{"compound": "amorphous SiO2 with 4.1 OH per nm², carrying the product of O-H* + Mo(C6H6)2 → O-Mo(C6H6)(C6H6·H)*", "system": "reaction Mo(C6H6)(C6H6·H)* + H2 → Mo(C6H6·H)(H2)* + C6H6 (with further changes of bonds, with the co-reactant's H-H bond parted), 1.45 nm² cell, gas at 10 Pa", "method": "transition-state theory on HSE06-D3(BJ)//r²SCAN+rVV10", "remark": "not checked against measurements; a lower path may exist; from a constrained structure, not a true saddle; one patch of a glass that a learned potential made; the precursor's own reaction is doubtful; the slab has a lower form; with estimated vibrations", "log10 k_fwd (k_fwd in s⁻¹, adsorbed reactant) at 250 °C": 0.1}